First-principles data

| crystal | symmetry | case | theory | remark | result |
|---|---|---|---|---|---|
| CrV2S4 | P-1 | Co substituting for V, 1 in 8 | PBEsol | - | substitution energy E_sub 1.86 eV |
| Ge2 N2 O1 | Cmc2₁, #36 | P_N, 12.5% P substitution | DD-r2SCANH | - | calculated widest band gap in the vicinity of the Fermi level 4.935 eV; calculated highest occupied to lowest unoccupied eigenvalue gap 4.935 eV |
| Au8 Ba1 Zn4 | C2/m, #12 | Ag_Au (14-fold site), 1 in every 16 substituted | r2SCAN | - | substitution energy E_sub 0.14 eV |
| rutile-type NiF₂ | - | Cu_Ni, 1 in every 8 substituted | r2SCAN | - | substitution energy E_sub 1.43 eV |
| PtBiSb | P213 | (001) surface, 6.6 Å film | r2SCAN | doubtful: the gap is so narrow that the bands may be crossed or inverted | calculated lowest direct bandgap 0.279 eV |
| N4 Nb1 Ti1 W2 | Amm2, #38 | V_W⁰ (site 1 of 2), periodic cell with 24 atoms | r2SCAN+SOC | - | density of electronic states g(E) within roughly 0.4 eV on either side of the Fermi level 0.235 states/eV per atom |
| TiVO4 | - | (010) film, about 8 Å thick ({100} on the underlying tetragonal axes), with S for the outermost O | r2SCAN | - | net magnetic moment μ 0.17 Bohr magnetons per atom |
| Ni2 Sb1 Sn1 | P-6m2, #187 | (11-20)-oriented surface, film thickness 3.9 Å | HSE12s | doubtful: it includes the strain energy of another functional's geometry | surface energy 1.16 J/m² |
| Cr1 Ga1 Pt6 | P4/mmm, #123 | Zn_Ga, 1 in every 4 substituted | r2SCAN | - | density of electronic states g(E) within roughly 0.4 eV on either side of the Fermi level 0.889 states/eV per atom; DOS spin polarization near EF 38.55 %; total magnetization of the cell 11.33 μ_B; maximum local spin moment 3.193 μ_B |
| Ga2 In2 P1 Sb3 | R-3m, #166 | (11-20)-oriented surface, film thickness 7.9 Å | PET-OMAD-S (machine-learned potential) | - | surface energy 0.43 J/m² |
| LaAlGe | P63/mmc | Hf substituting for La (site 1 of 2), 1 in 12 | optB88-vdW | - | substitution energy E_sub 2.01 eV |
| Al4 La2 Si3 Sn1 | Amm2, #38 | - | PBEsol | - | K0 77 GPa |
| karrooite (MgTi₂O₅) | - | Ru_Ti, 1 in every 12 substituted | PBEsol | - | calculated highest occupied to lowest unoccupied eigenvalue gap 0.370 eV |
| Cr1 Ir1 | P-6m2, #187 | (11-20)-oriented surface, film thickness 9.3 Å | HSE06 | - | density of electronic states g(E) within roughly 0.2 eV on either side of the Fermi level 0.604 states/eV per atom |
| thortveitite-type Ca2As2O7 | C2/m | Sn substituting for As, 1 in 6 | PBEsol+D3(BJ) | - | total magnetization of the cell 0.993 μ_B; maximum local spin moment 0.574 μ_B |
| Hf5Cr3Zn4N4 | Cm | - | MACE-MPA-0 (machine-learned potential) | doubtful: the cells may differ in a second way, such as a distortion that only some of them made, so their differences needn't come from the stated change | volume per atom 13.8 A^3/atom |